First-principles data

With HSE06+D3, we obtain for C8O4Te2 (space group Pnnm) (ε_biax = +3% in the (001) plane, all other strains zero) (remark: without LO-TO splitting) a highest zone-center phonon of 1899 cm-1.
With rVV10, we obtain for C18H18Br2N2O2 (space group P-1) (P = 2 GPa) (remark: without LO-TO splitting) a highest zone-center phonon of 3282 cm-1.
Calculations on Ni2Te3 (space group R-3) with DFT (PBEsol) (remark: without LO-TO splitting) yield a highest zone-center phonon of 212 cm-1.
With r2SCAN meta-GGA, we obtain for TiSiC2 (space group P-4m2) (remark: without LO-TO splitting) a highest zone-center phonon of 774 cm-1.